Computed values

clean bixbyite In2O3(111) surface, surface In atom (bonded to 5 O, and to Cl of the adsorbate; 1.0 Å below the adsorbate-free surface's top heavy atom; one of 2 alike) beside reacted TaCl5 (split into Cl4Ta (on In and O) and Cl (on In)), surface coverage 0.56 nm⁻²
functional: PBEsol ΔSCF on r²SCAN+rVV10 geometries
remark: its lab check passed, but had no case like this; other products may be lower
core-level In 3d5/2 binding-energy shift (relative to the substrate's own line): 0.09 eV